Simulation summary

Task: estimate the TASK on r2SCAN geometries result for monoclinic β-Ga2O3 (C2/m) with 2.5% of the Ga atoms replaced by Sb (9.5×10²⁰ cm⁻³) (neutral dopants periodically arranged on C_s sites with 6-fold oxygen coordination, undoped lattice constants from r2SCAN, SOC omitted) (remark: not checked against measurements).
Answer: theoretical average position of the impurity-derived gap band with respect to the valence band top 2.62 eV, theoretical offset from the valence band maximum to the bottom of the in-gap dopant band 2.50 eV, theoretical in-gap impurity band maximum above the valence band edge 2.65 eV, filling fraction of the dopant-induced band in the gap 100 %, fraction of the in-gap impurity band localized on Sb 36 % and contribution of the atoms neighboring Sb to the in-gap impurity band 53 %

Q: What does HSE06 on r2SCAN geometries give for the 4H polytype of SiC (P6₃mc) with tellurium substituted for 2.08% of its silicon atoms (1.0×10²¹ dopants per cm³) (periodic supercell, dopant charge state q = 0, h site next to 4 C, undoped r2SCAN cell parameters, site point group 3m, SOC not included) (remark: not checked against measurements; another form is close in energy, and other methods may prefer it)?
A: The theoretical average position of the impurity-derived gap band with respect to the valence band top is 2.05 eV, the theoretical offset from the valence band maximum to the bottom of the in-gap dopant band is 1.76 eV, the theoretical in-gap impurity band maximum above the valence band edge is 2.14 eV, the filling fraction of the dopant-induced band in the gap is 100 %, the fraction of the in-gap impurity band localized on Te is 33 % and the contribution of the atoms neighboring Te to the in-gap impurity band is 34 %.

Q: What does r2SCAN give for the 4H polytype of SiC (P6₃mc) with tin substituted for 2.08% of its carbon atoms (1.0×10²¹ dopants per cm³) (periodic supercell, dopant charge state q = 0, h site next to 4 Si, undoped r2SCAN cell parameters, site point group 3m, SOC not included) (remark: not checked against measurements; another form is close in energy, and other methods may prefer it; the valence band edge is ill-defined)?
A: The theoretical average position of the impurity-derived gap band with respect to the valence band top is 0.62 eV, the theoretical offset from the valence band maximum to the bottom of the in-gap dopant band is 0.46 eV, the theoretical in-gap impurity band maximum above the valence band edge is 0.78 eV, the filling fraction of the dopant-induced band in the gap is 100 %, the fraction of the in-gap impurity band localized on Sn is 32 % and the contribution of the atoms neighboring Sn to the in-gap impurity band is 19 %.

Q: What does r2SCAN give for Ge (Fd-3m) with N on 1.85% of the Ge sites (8.1×10²⁰ cm⁻³) (periodic array of neutral dopants, at the undoped r2SCAN lattice, no spin-orbit coupling, conduction band edge taken at L) (remark: not checked against measurements; its carriers are neither clearly free nor bound)?
A: The theoretical average position of the impurity-derived gap band with respect to the valence band top is 0.13 eV, the theoretical offset from the valence band maximum to the bottom of the in-gap dopant band is -0.29 eV, the theoretical in-gap impurity band maximum above the valence band edge is 0.60 eV, the filling fraction of the dopant-induced band in the gap is 50 %, the fraction of the in-gap impurity band localized on N is 12 % and the contribution of the atoms neighboring N to the in-gap impurity band is 27 %.